Simulation summary

Sr5MgSe6 (C2/m, No. 12) was studied in DFT (r2SCAN), where its calculated band gap E_g equals 2.73 eV.